{"formula": "Ti4NiAg2", "sg": "I4/mmm", "xc": "DFT-r2SCAN", "crystal density [g/cm^3]": 6.89, "cohesive energy of the solid [eV/atom]": 4.31, "Fermi-level density of states [per eV per atom]": 0.577}
{"formula": "Pa2SnO6", "sg": "I4/mmm", "xc": "DFT-r2SCAN", "crystal density [g/cm^3]": 9.12, "cohesive energy of the solid [eV/atom]": 6.91}
{"formula": "Ca5Pd24Ag2Tl", "sg": "Cmmm", "xc": "DFT-r2SCAN", "crystal density [g/cm^3]": 9.93, "cohesive energy of the solid [eV/atom]": 3.99, "Fermi-level density of states [per eV per atom]": 0.997}
{"formula": "Ti3NbC4", "sg": "Pm-3m, cubic", "xc": "DFT-r2SCAN", "crystal density [g/cm^3]": 5.66, "decomposition energy ΔE_d (compound minus competing phases) [meV/atom]": 2, "cohesive energy of the solid [eV/atom]": 7.28, "Fermi-level density of states [per eV per atom]": 0.23}
{"formula": "GdY17Ga6O36", "sg": "P1, triclinic", "xc": "DFT-r2SCAN", "crystal density [g/cm^3]": 5.55, "decomposition energy ΔE_d (compound minus competing phases) [meV/atom]": 2, "cohesive energy of the solid [eV/atom]": 6.67}
{"formula": "MgPdCd2", "sg": "P4/mmm, tetragonal", "xc": "DFT-PBEsol", "crystal density [g/cm^3]": 8.32, "decomposition energy ΔE_d (compound minus competing phases) [meV/atom]": 25, "Fermi-level density of states [per eV per atom]": 0.30}
{"formula": "Li18CaMg2Hf6Zr6N24", "sg": "P-3m1, trigonal", "xc": "DFT-r2SCAN", "crystal density [g/cm^3]": 6.07, "decomposition energy ΔE_d (compound minus competing phases) [meV/atom]": 6, "cohesive energy of the solid [eV/atom]": 5.29}
{"formula": "Sr3CuO2(O2)2", "sg": "P21/c, monoclinic", "xc": "r2SCAN+U+rVV10", "crystal density [g/cm^3]": 4.87, "decomposition energy ΔE_d (compound minus competing phases) [meV/atom]": 20}
{"formula": "CuNiO2", "sg": "C2/m", "xc": "DFT-r2SCAN", "crystal density [g/cm^3]": 6.72, "decomposition energy ΔE_d (compound minus competing phases) [meV/atom]": 21, "cohesive energy of the solid [eV/atom]": 4.51}
{"formula": "CaY3ZnInSe8", "sg": "Pmc21, orthorhombic", "xc": "r2SCAN+rVV10", "crystal density [g/cm^3]": 4.72, "decomposition energy ΔE_d (compound minus competing phases) [meV/atom]": 23, "cohesive energy of the solid [eV/atom]": 4.66}
{"formula": "RbHfAsS", "sg": "R3m, rhombohedral", "xc": "DFT-r2SCAN", "crystal density [g/cm^3]": 6.00, "cohesive energy of the solid [eV/atom]": 4.55}
{"formula": "Cu5Nb4O12", "sg": "C2/m", "xc": "DFT-r2SCAN", "crystal density [g/cm^3]": 5.17, "decomposition energy ΔE_d (compound minus competing phases) [meV/atom]": 77, "cohesive energy of the solid [eV/atom]": 5.77}
{"formula": "NaSr2(SO4)2(OH)", "sg": "P3121", "xc": "DFT-r2SCAN", "crystal density [g/cm^3]": 3.48, "decomposition energy ΔE_d (compound minus competing phases) [meV/atom]": 47, "cohesive energy of the solid [eV/atom]": 4.76}
{"formula": "Pt2AuAl", "sg": "P4/mmm, tetragonal", "xc": "DFT-r2SCAN", "crystal density [g/cm^3]": 16.66, "cohesive energy of the solid [eV/atom]": 5.25, "Fermi-level density of states [per eV per atom]": 0.236}
{"formula": "Mg3Ta5Si4N14", "sg": "P3m1", "xc": "DFT-r2SCAN", "crystal density [g/cm^3]": 7.74, "decomposition energy ΔE_d (compound minus competing phases) [meV/atom]": 113, "cohesive energy of the solid [eV/atom]": 6.26, "Fermi-level density of states [per eV per atom]": 0.18}
{"formula": "Hf27Te8Se10", "sg": "I4mm, tetragonal", "case": "spin-restricted", "xc": "r2SCAN+rVV10", "crystal density [g/cm^3]": 10.86, "cohesive energy of the solid [eV/atom]": 5.97, "Fermi-level density of states [per eV per atom]": 0.326}